monoclinic Hf-Zr-Ta-Nb compound Hf3ZrTa4Nb4 [Cm, no. 8] | PET-OMat-S (machine-learned potential) | incompressibility: 139 GPa
rhombohedral Pd2Se3 (palladium selenide) [R-3c, no. 167], neutral Se on the Pd site, Se-rich case, periodic cell with 30 atoms | OFR2 (remark: doubtful: it includes the strain energy of another functional's geometry) | E_form: 1.08 eV